r2SCAN-D4//ωB97X-D3(BJ) gives the gas-phase ion-pair formation e⁻ + Hmmp → CH3OCH2C(CH3)OH⁺ + CH3⁻ + e⁻ (parent molecule: 1-methoxy-2-methyl-2-propanol) (remark: not checked against measurements) a thermodynamic energy threshold E_thr at 0 K of 9.35 eV.

PBE0-D3(BJ)//ωB97X-D3(BJ) gives the gas-phase ion-pair formation e⁻ + In(allyl)Me → In(allyl)⁺ + CH3⁻ + e⁻ (remark: not checked against measurements) a thermodynamic energy threshold E_thr at 0 K of 7.73 eV.

r2SCAN-D4//ωB97X-D3(BJ) gives dissociative electron attachment to gas-phase InFCl₂ yielding F⁻ and InCl₂ (remark: not checked against measurements) a thermodynamic energy threshold E_thr at 0 K of 1.12 eV.

PBE0-D3(BJ)//ωB97X-D3(BJ) gives the gas-phase dissociative electron attachment e⁻ + ScCp3 → ScCp2 + Cp⁻ (remark: not checked against measurements) a thermodynamic energy threshold E_thr at 0 K of 1.17 eV.

r2SCAN-D4//ωB97X-D3(BJ) predicts that the gas-phase dissociative electron attachment e⁻ + SnMe3(NCO) → SnMe2(NCO) + CH3⁻ (remark: not checked against measurements) has a thermodynamic energy threshold E_thr at 0 K of 2.78 eV.

ωB97M-V//ωB97X-D3(BJ) gives dissociative ionization of gaseous SiFCl₂I into SiCl₂I + F⁺ + 2 e⁻ by electron impact (remark: not checked against measurements) a thermodynamic energy threshold E_thr at 0 K of 23.90 eV.

CCSD(T)//ωB97X-D3(BJ) gives the gas-phase dissociative ionization e⁻ + InMeCl → InMe + Cl⁺ + 2 e⁻ (remark: not checked against measurements) a thermodynamic energy threshold E_thr at 0 K of 15.58 eV.

PBE0-D3(BJ)//ωB97X-D3(BJ) gives the gas-phase dissociative ionization e⁻ + MoClBr → MoBr + Cl⁺ + 2 e⁻ (remark: not checked against measurements) a thermodynamic energy threshold E_thr at 0 K of 16.84 eV.

ωB97M-V//ωB97X-D3(BJ) gives the gas-phase dissociative ionization e⁻ + CdI2 → CdI + I⁺ + 2 e⁻ (remark: not checked against measurements) a thermodynamic energy threshold E_thr at 0 K of 13.20 eV.

ωB97M-V//ωB97X-D3(BJ) predicts that dissociative electron attachment to gas-phase SnCl₄(OH₂) yielding Cl⁻ and SnCl₃(OH₂) (remark: not checked against measurements) has a thermodynamic energy threshold E_thr at 0 K of -0.11 eV.

ωB97M-V//ωB97X-D3(BJ) predicts that the gas-phase dissociative ionization e⁻ + Ru(Me-amd)2(CO) → Ru(Me-amd)(CO) + Me-amd⁺ (rearranged) + 2 e⁻ (Me-amd: N,N'-dimethylacetamidinato) (remark: not checked against measurements) has a thermodynamic energy threshold E_thr at 0 K of 11.71 eV.

ωB97M-V//ωB97X-D3(BJ) predicts that electron-induced heterolytic cleavage of gas-phase BiCl into the Bi cation and the Cl anion (remark: not checked against measurements; an atom's spin-orbit lowering may be too small) has a thermodynamic energy threshold E_thr at 0 K of 6.76 eV.

ωB97M-V//ωB97X-D3(BJ) gives the gas-phase dissociative electron attachment e⁻ + Mo(MeCp)(CO)2 → Mo(MeCp)(CO)⁻ + CO (remark: not checked against measurements; a ground state's spin is unsure) a thermodynamic energy threshold E_thr at 0 K of 1.31 eV.

ωB97M-V//ωB97X-D3(BJ) predicts that dissociative ionization of gas-phase IrI₃ by electron impact to give IrI₂⁺ + I + 2e⁻ (remark: not checked against measurements; includes a large, rough spin-orbit shift; a ground state's spin is unsure) has a thermodynamic energy threshold E_thr at 0 K of 10.34 eV.

B2GP-PLYP-D3(BJ)//ωB97X-D3(BJ) gives the gas-phase dissociative ionization e⁻ + HiPr-fmd → CH3CHNHCHNCH(CH3)2 + CH3⁺ + 2 e⁻ (parent molecule: N,N'-diisopropylformamidine) (remark: this method's mean absolute error is over its lab check's limit) a thermodynamic energy threshold E_thr at 0 K of 13.16 eV.

r2SCAN-D4//ωB97X-D3(BJ) gives InH₃⁻ formation through loss of neutral AsH₃ in DEA to gaseous InH₃(AsH₃) (remark: not checked against measurements) a thermodynamic energy threshold E_thr at 0 K of -0.33 eV.